monoclinic ZrO$_2$, Sr-vacancy pair (Sr$_\text{Zr}$–V$_\text{O}$), charge -1, spin 1/2, on the O site with 3 Zr at a mean 2.09 Å, about C1 symmetry, nucleus: Zr with 6 O at 2.00 to 2.28 Å, 3.59 Å from the atom with the most spin by HSE06 (remark: hardly checked against measurements for such a metal; much of the isotropic part may be the PAW potential's error; the isotropic part is numerically unsure by about 3 MHz; the orbital term is left out, and may be large; the isotropic part lacks core polarization) -> zirconium-91 principal hyperfine coupling (smallest in magnitude) -48.8 MHz, A(⁹¹Zr) principal value (middle in magnitude) -51.9 MHz, zirconium-91 principal hyperfine coupling (largest in magnitude) -90.6 MHz
HfZrO$_4$ in Pc, monoclinic, Co substitutional on Hf (Co$_\text{Hf}$), polar orthorhombic phase, Hf and Zr in alternate (001) planes, charge -3, spin 1, about C1 symmetry, nucleus: Zr with 7 O at 1.97 to 2.29 Å, 3.15 Å from the atom with the most spin by HSE06 (remark: hardly checked against measurements for such a metal; the isotropic part is numerically unsure by about 3 MHz; the isotropic part lacks core polarization) -> zirconium-91 principal hyperfine coupling (smallest in magnitude) -0.23 MHz, A(⁹¹Zr) principal value (middle in magnitude) -2.69 MHz, zirconium-91 principal hyperfine coupling (largest in magnitude) -2.80 MHz